First-principles data

| Compound | Space group | Case | Functional | d_min(F-Cu) [Å] | Displacement of F from the ideal lattice site [Å] |
|---|---|---|---|---|---|
| Cu | Fm-3m | Co-F pair (Co on Cu's site and F on Cu's site), 108-site supercell, 4.05 Å apart, on lattice sites 3.57 Å apart, sharing no host neighbours | r²SCAN | 2.23 | 0.49 |